Calculated properties

compound	space group	case	theory	density of states within about 0.4 eV of the Fermi level [states/eV per atom]	largest spin moment on one atom [μB]	energy relative to the ferromagnetic start [meV per Ni atom]
monoclinic Ni5Sn	C2/m, No. 12	ferromagnetic (010) planes stacked antiferromagnetically	r2SCAN	1.411	0.000	11.60